crystal	symmetry	functional	remark	highest zone-center phonon frequency [cm⁻¹]
trigonal NiPt₂Ru₃	P3m1	DFT-PBEsol	without LO-TO splitting	288